{"compound": "clean Mo(110)", "system": "ordered monolayer of the alcohol C12H26O (R-OH → RO* + ½ H2, R = dodecyl), coverage 3.58 molecules nm⁻², 1 per surface cell", "method": "BEEF-vdW on rev-vdW-DF2 geometries", "remark": "this kind of calculation missed its lab check; such changes were mostly too negative", "work function difference (coated minus uncoated) [eV]": -1.56}
{"compound": "a free-standing (111) film of 5 cation layers cut from monoclinic (P21/c) ZrO2", "system": "with 5 H2O taken up on each face per 49 Å² cell", "method": "r2SCAN+rVV10", "remark": "not checked against measurements", "effective coordination number (ECN) in cation layer 1 from the surface, top and bottom averaged": 6.7, "effective coordination number (ECN) in cation layer 2 from the surface, top and bottom averaged": 6.7, "effective coordination number (ECN) in cation layer 3 from the surface, top and bottom averaged": 6.7}